Simulation summary

1. NiAl in Pm-3m, Cl trapped at a vacancy of Al, Cl next to 8 Ni and 5 Al: r2SCAN closest Cl-Ni contact 2.37 Å, closest Cl-Al contact 2.54 Å, Cl offset from the closest perfect-lattice Al position (a vacancy) 0.43 Å